First-principles data

1. Ti₅Mo₄Al (No. 123): r²SCAN heat of formation -0.15 eV atom⁻¹
2. MgCo₆As₄ (No. 187): PBEsol (remark: doubtful) heat of formation -0.36 eV atom⁻¹
3. PICl₆ (No. 113): SevenNet-l3i5+D3(BJ) (machine-learned potential) heat of formation -0.69 eV atom⁻¹
4. V₄CoNi₄ (No. 139): OFR2 (remark: doubtful: it includes the strain energy of another functional's geometry) heat of formation -0.13 eV atom⁻¹
5. hexagonal NiSe (P63/mmc): PBEsol heat of formation -0.30 eV atom⁻¹ [experiment: NiSe (phase not stated): formation enthalpy = -14.7 kcal/mol (precipitated)]
6. LaIrGaSi (No. 63): r²SCAN heat of formation -0.95 eV atom⁻¹
7. Y₂CoRu₂ (No. 71): r2SCAN+rVV10 heat of formation -0.23 eV atom⁻¹
8. LiLaTi₂O₆ (No. 38): SevenNet-0 (machine-learned potential) heat of formation -3.07 eV atom⁻¹
9. Ni₂Ir₄GaAl (No. 123): PBEsol heat of formation -0.25 eV atom⁻¹
10. FeCo₃Cd₄ (No. 123): WC (remark: doubtful: it includes the strain energy of another functional's geometry) heat of formation 0.37 eV atom⁻¹
11. Mn₄PdPtNi₄ (No. 83): r2SCAN+rVV10 heat of formation -0.32 eV atom⁻¹
12. Y4CoRhPd (P2/m): SevenNet-l3i5 (machine-learned potential) heat of formation -0.56 eV atom⁻¹
13. WNbRe2Te8 (Imm2): MACE-MPA-0 (machine-learned potential) (remark: doubtful: it includes the strain energy of another functional's geometry) heat of formation -0.03 eV atom⁻¹
14. GaAlS₃ (No. 36): rev-vdW-DF2 heat of formation -1.01 eV atom⁻¹
15. Be₃SeTe₂ (No. 9): r²SCAN heat of formation -0.60 eV atom⁻¹
16. Ge₉Si₂C (No. 156): MS-PBEl heat of formation 0.25 eV atom⁻¹
17. Na₂CdSiSeS₃ (No. 35): HSE06 heat of formation -0.95 eV atom⁻¹
18. Lu₃NbO₇ (No. 62): SOGGA11 heat of formation -2.88 eV atom⁻¹
19. Ti5Al11 (P4mm): PBEsol heat of formation -0.42 eV atom⁻¹
20. LaRuIrAsP (C222): LDA (remark: doubtful: it includes the strain energy of another functional's geometry) heat of formation -0.89 eV atom⁻¹
21. Au7Cu2 (C2/m): MACE-MPA-0 (machine-learned potential) heat of formation -0.01 eV atom⁻¹
22. Te2BiAsCl2 (Cm): HSE06+D3(BJ) heat of formation -0.49 eV atom⁻¹
23. C34H24O2 (C2/c): LDA (remark: doubtful: it includes the strain energy of another functional's geometry) heat of formation -0.04 eV atom⁻¹
24. Fe4As3PSe4 (P1), P1 order with 40% unlike pairs: PBEsol heat of formation -0.44 eV atom⁻¹